CGeSi4 (Imm2) | PBEsol | E_form 0.3 eV/atom
FeW3 (Fm-3m) | PBEsol | E_form 0.2 eV/atom
Ca3La3Cd2 (R-3m) | SevenNet-l3i5 (machine-learned potential) | E_form -0.1 eV/atom
CdZnSSe (P3m1) | PBEsol+D3(BJ) (remark: doubtful: it includes the strain energy of another functional's geometry) | E_form -0.6 eV/atom
La2YAlO6 (P2_1) | PBEsol | E_form -3.5 eV/atom
Y2BiO2 (I4/mmm) | rev-vdW-DF2 (remark: doubtful: it includes the strain energy of another functional's geometry) | E_form -2.9 eV/atom
Be2Mg3O5 (Imm2) | PBEsol | E_form -2.6 eV/atom
Al8P3As2Sb3 (Pm) | vdW-DF-C09 (remark: doubtful: it includes the strain energy of another functional's geometry) | E_form -0.3 eV/atom
MgSiO3 (C2/m) | r2SCAN+D3(BJ) (remark: doubtful: it includes the strain energy of another functional's geometry) | E_form -2.9 eV/atom [measured: MgSiO3 (enstatite, Pbca): formation enthalpy = -1546.8 kJ/mol (298 K)]
Hf4ZrTi3S16 (P-3m1) | PBE+D3(BJ) | E_form -1.6 eV/atom
Li4SiGe3O10 (P1) | LDA | E_form -2.4 eV/atom
alpha-hafnium chloronitride, 2D slab, 1 layer | PBE+D3(BJ) | E_form -1.9 eV/atom